| Crystal | Method | Remark | Result |
|---|---|---|---|
| LaCu2 on InGaP2(001) | r2SCAN with HSE06 band edges | this method failed its lab check | electron barrier 0.51 eV; hole barrier 1.22 eV |
| amorphous SiO2/largely crystalline HfO2 with a mixed oxide layer of 50% Ge and 50% Zr | r2SCAN with HSE06's opening | a learned potential made the glass | computed slab gap 4.981 eV |
| Pnma GeSe(100) covered by I4_1/amd Mo2N(100) | r2SCAN+rVV10 with HSE06 band edges | this method failed a lab check: a barrier's change between two metals on one substrate | electron barrier 0.41 eV; hole barrier 0.92 eV |
| β-(AlxGa1−x)2O3 (x = 0.25)/β-AlGaO3 heterojunction, strained to β-Ga2O3 (−201) | a dielectric-dependent hybrid + spin-orbit coupling | - | electron barrier from the first layer into the second 0.492 eV; computed first layer's gap 5.409 eV; computed second layer's gap 6.054 eV |
| Fm-3m CeO2(111)/P6_3/mmc Li3P(0001) junction | r2SCAN+rVV10 | - | work of separation 0.83 J/m²; shortest distance across 1.90 Å; interface dipole 1.50 eV |
| Ge(110) contacted by CoSi | r2SCAN meta-GGA | - | interface energy 1.73 J/m² |
| largely disordered Y3Ru deposited on a-HfO2, with 7 interfacial O atoms per nm² | r2SCAN meta-GGA | a learned potential made the glass; this method failed its lab check | effective work function 3.436 eV |
| crystalline TiAlC2 deposited on a-ZrO2, with 4.5 interfacial O atoms per nm² | r2SCAN meta-GGA | a learned potential made the glass | work function of the parted electrode 5.289 eV |
| ScPSe4 bilayer | r2SCAN+rVV10 | - | normal stiffness 41.2 GPa/nm; shear stiffness 13.6 GPa/nm; gap between the layers' outermost nuclei 1.758 Å |
| R-3m Ca2Pt3O8(0001) covered by P6_3/mmc Ti2AlN(0001) | r2SCAN+rVV10 with HSE06 band edges | this method failed a lab check: a barrier's change between two metals on one substrate | electron barrier 1.73 eV; hole barrier 1.24 eV |
| Si(111) contacted by WSi2, with Pt segregation | r2SCAN with HSE06 band edges | this method failed its lab check | electron barrier 0.79 eV; hole barrier 0.33 eV |
| P6_3/mmc Ta3AlC2(0001)/I-42m Cu2ZnGeSe4(101) junction | r2SCAN+rVV10 | this method failed a lab check: work of separation | work of separation 3.15 J/m² |